Calculated properties

[rev-vdW-DF2] ligand dissociation AlH(N(CH3)2)* → AlH* + N(CH3)2* on the Al/Sc-terminated (111) facet of Al3Sc (remark: this method missed its lab check): activation barrier from the adsorbed reactant = 1.24 eV
[optB88-vdW//rev-vdW-DF2] the reaction CH3C(CH2)CH3* → CH3C(CH2)CH2* + H* on Mo(111) (remark: the same calculation in rev-vdW-DF2 missed its lab check): activation barrier from the adsorbed reactant = 0.24 eV, energy of the transition state relative to the gas-phase reactant = -1.08 eV